DFT results

DFT-r2SCAN gives ZnSrSi [P6₃/mmc] a lowest plasma frequency of any direction of 0.94 eV, a highest plasma frequency of any direction of 2.06 eV, a root-mean-square Fermi velocity of 3.98 10⁵ m/s, a resistivity times mean free path of 72.4 10⁻¹⁶ Ω m², a resistivity times mean free path, along the best axis of 55.7 10⁻¹⁶ Ω m² and a resistivity times mean free path, along the worst axis of 179.2 10⁻¹⁶ Ω m².